{"formula": "ordered Ba0.25Ca0.75Au", "sg": "P2/c", "xc": "PBE", "enthalpy of formation [eV atom⁻¹]": -0.77}
{"formula": "chalcopyrite CuAlSe2", "sg": "I-42d", "xc": "HSE06+D3", "enthalpy of formation [eV atom⁻¹]": -0.76}
{"formula": "Pt2ZnSi", "sg": "P63/mmc", "xc": "r2SCAN", "enthalpy of formation [eV atom⁻¹]": -0.57}
{"formula": "TlTcO4", "sg": "I41/a", "xc": "r2SCAN", "enthalpy of formation [eV atom⁻¹]": -1.47}
{"formula": "TaRh2B", "sg": "Pnma", "xc": "r2SCAN", "enthalpy of formation [eV atom⁻¹]": -0.58}
{"formula": "BaAg2", "sg": "P6/mmm", "xc": "r2SCAN", "enthalpy of formation [eV atom⁻¹]": -0.29}
{"formula": "MoO(PO4)", "sg": "P4/n", "xc": "r2SCAN", "enthalpy of formation [eV atom⁻¹]": -2.23}
{"formula": "SrLa3AlTe3", "sg": "Pm-3m", "xc": "r2SCAN+rVV10", "enthalpy of formation [eV atom⁻¹]": -1.50}
{"formula": "CrCl2", "sg": "C2/m", "xc": "HSE06+D3", "enthalpy of formation [eV atom⁻¹]": -1.59, "expt.": "CrCl2 (orthorhombic, Pnnm): formation enthalpy -94.5 kcal/mol (298 K)"}
{"formula": "ThTe", "sg": "Fm-3m", "xc": "r2SCAN", "enthalpy of formation [eV atom⁻¹]": -1.17}
{"formula": "LaPd", "sg": "I41/amd", "xc": "r2SCAN", "enthalpy of formation [eV atom⁻¹]": -0.82, "expt.": "LaPd (Cmcm): formation enthalpy -150 kJ/mol (298 K, high temperature calorimetry)"}
{"formula": "NbI2", "sg": "F-43m", "xc": "r2SCAN", "enthalpy of formation [eV atom⁻¹]": -0.48}
{"formula": "NaZnAs", "sg": "F-43m", "xc": "r2SCAN+rVV10", "enthalpy of formation [eV atom⁻¹]": -0.38}
{"formula": "L12 Zr3Al", "xc": "PBE", "enthalpy of formation [eV atom⁻¹]": -0.30}
{"formula": "LiTh2Te3", "sg": "P-3m1", "xc": "r2SCAN+rVV10", "enthalpy of formation [eV atom⁻¹]": -1.27}
{"formula": "ThCo2GaGe", "sg": "I4mm", "xc": "r2SCAN", "enthalpy of formation [eV atom⁻¹]": -0.48}